DFT results

LDA gives orthorhombic As1 Cu1 Zr3 (space group Cmcm, No. 63) a calculated E_g of 0.00 eV. GGA-PBEsol gives rhombohedral Hg3 S1 Te4 Zn2 (space group R3m, No. 160) a mean atomic volume of 30.0 A^3/atom. BEEF-vdW predicts that tetragonal Bi1 Pb1 Pd6 (space group P4/mmm, No. 123) (in the unit cell of TiPd6Bi) (remark: doubtful: the k-mesh, or the interpolation on it, may be too coarse) has a DOS near E_F (about ±0.2 eV) of 0.490 states/eV per atom. optB88-vdW gives trigonal La1 Lu1 O3 (space group P3m1, No. 156) an effective mass of electrons of 0.94 m_0. MACE-MPA-0 (machine-learned potential) gives cubic Ag2 Ga1 Zr1 (space group Fm-3m, No. 225) a Hill-averaged shear modulus G_H of 23.22 GPa, a Young's modulus E in the Hill approximation of 65.32 GPa, a C11 of 127.7 GPa, a C12 of 111.0 GPa, a C44 of 44.66 GPa and a VRH Poisson's ratio of 0.407. PBEsol+DMFT gives Fe6GaGe (space group P4/mmm) (+1.5% biaxial strain in the (001) plane) a maximum long-time d-shell magnetic moment in the paramagnetic phase of 1.838 Bohr magnetons and a maximum instantaneous local moment of a d shell of 2.337 Bohr magnetons. r²SCAN gives IrSi (space group P21/c) a DOS near E_F (about ±0.2 eV) of 0.091 states/eV per atom. MVS gives rhombohedral Al1 In1 Mg1 O6 Si1 (space group R3, No. 146) a m_h* (harmonic average over directions) of 2.058 m_0. r2SCAN+D3(BJ) predicts that MnFeSe2 (space group P-4m2) (-1.5% uniaxial strain along [001]) has a DOS near E_F (about ±0.2 eV) of 0.479 states/eV per atom, an avg. Fermi velocity v_F of 3.658 10⁵ m/s, a degree of spin polarisation around E_F of 1.54 %, a largest on-site spin moment of 2.779 Bohr magnetons, an E_strain of 0.681 meV atom⁻¹ and an applied uniaxial stress (σ > 0 for tension) of -0.728 GPa. PET-OMat-S (machine-learned potential) predicts that cubic Au2 Cu1 Sn1 (space group Fm-3m, No. 225) (external pressure of 2 GPa) (remark: without LO-TO splitting) has an ω_max(Γ) of 121 cm^-1. r2SCAN+SOC gives monoclinic Li2 Na1 S6 Y3 (space group C2/m, No. 12) a calculated E_g of 2.53 eV. HSE06 predicts that trigonal Al1 Ba2 Ga1 H2 Sn2 (space group P3m1, No. 156) (+1.5% strain applied along the [0001] axis) has a calculated E_g of 0.98 eV. evGW0@r2SCAN predicts that orthorhombic Ag1 K1 O2 (space group Cmcm, No. 63) has a calculated E_g of 3.46 eV. r²SCAN predicts that orthorhombic Fe3 Mn2 Pd1 Pt2 (space group Pmm2, No. 25) (remark: not the ground state; doubtful: it relaxed to a cell whose proportions differ from the given one's by over 8%) has a formation energy from the elements of -0.31 eV atom⁻¹. MS0 gives cubic Br6 K2 Ta1 (space group Fm-3m, No. 225) (+1.2% strain applied along the [110] axis) a calculated E_g of 0.00 eV. HSE06+D3(BJ) predicts that triclinic C18H15ClF3NO (space group P1, No. 1) (remark: doubtful) has a m_h* (harmonic average over directions) of 4.558 m_0. PET-MAD-S 1.6 (machine-learned potential) predicts that rhombohedral C3 In4 (space group R-3m, No. 166) (+4.5% strain applied along the [11-20] axis) has an E_strain of 15.71 meV atom⁻¹ and an applied uniaxial stress (σ > 0 for tension) of 6.479 GPa. r²SCAN predicts that LaYSbBi (space group R3m) has a mean atomic volume of 33.4 A^3/atom. LAK predicts that cubic Hf1 Pd3 (space group Pm-3m, No. 221) has a calculated E_g of 0.00 eV. r2SCAN-L gives monoclinic O6 Sr1 W2 (space group C2/m, No. 12) a calculated E_g (direct) of 1.488 eV. PET-OMAD-S (machine-learned potential) predicts that triclinic Al8 Ga1 Si1 (space group P1, No. 1) (remark: doubtful; without LO-TO splitting) has an ω_max(Γ) of 319 cm^-1. GGA-PBEsol gives tetragonal O5 P1 V1 (space group P4/nmm, No. 129) (initial symmetry P4/n) a C33 of 17.32 GPa, a C44 of 14.07 GPa, a ΔE relative to P4/nmm of 0.00 meV atom⁻¹, a VRH Poisson's ratio of 0.234, a longitudinal wave speed c_L in a polycrystal of 5.455 km s⁻¹ and a transverse wave speed c_T in a polycrystalline solid of 3.213 km s⁻¹. BEEF-vdW predicts that monoclinic Pt2 Sn3 (space group P21/m, No. 11) (+3% (010) biaxial strain) has a DOS near E_F (about ±0.2 eV) of 0.408 states/eV per atom, an E_strain of 10.08 meV atom⁻¹ and an avg. in-plane stress (+ = tension) of 2.192 GPa. revTPSS predicts that tetragonal Ag1 Cr1 Nb2 (space group P4/mmm, No. 123) (remark: doubtful: it relaxed to a cell whose proportions differ from the given one's by over 8%) has a DOS near E_F (about ±0.2 eV) of 0.984 states/eV per atom and an avg. Fermi velocity v_F of 2.802 10⁵ m/s. r2SCAN+rVV10 gives triclinic C6H10Cl4N4Pt (space group P-1, No. 2) a formation energy from the elements of -0.27 eV atom⁻¹. LDA predicts that Cd3HgSe4 (space group Pm) (-1.2% biaxial strain in the (100) plane) has an E_strain of 2.238 meV atom⁻¹ and an avg. in-plane stress (+ = tension) of -1.081 GPa. r2SCAN+SOC predicts that ZnSiSe (space group P3m1) (on the lattice of ZnGeSe) has a DOS near E_F (about ±0.2 eV) of 0.313 states/eV per atom and an avg. Fermi velocity v_F of 8.029 10⁵ m/s. GGA-PBEsol gives orthorhombic Se1 Ti1 (space group Pnma, No. 62) (-2.4% (001) biaxial strain) a R(589 nm) of 47.95 %, an index of refraction n for 589 nm light of 2.842, an Im(ñ) at 589 nm of 2.661, an index of refraction n for 193 nm light of 2.140 and an Im(ñ) at 193 nm of 2.451. BEEF-vdW gives orthorhombic As1 Au1 Se2 Y4 (space group Cmmm, No. 65) (remark: doubtful: it includes the strain energy of another functional's geometry) an energy difference ΔE with respect to the P2/m ordered configuration of -15.40 meV atom⁻¹. PET-MAD-S 1.6 (machine-learned potential) gives orthorhombic Mo3 Nb2 Ti1 (space group Cmmm, No. 65) (+0.75% (010) biaxial strain) a mean atomic volume of 16.7 A^3/atom. MS-B86bl gives rhombohedral Fe4 Ga2 Ni1 (space group R-3m, No. 166) a DOS near E_F (about ±0.2 eV) of 0.508 states/eV per atom, a degree of spin polarisation around E_F of -1.95 % and a largest on-site spin moment of 2.346 Bohr magnetons. HSE06 predicts that Au4MnTe4 (space group I-42m) has a formation energy from the elements of -0.16 eV atom⁻¹.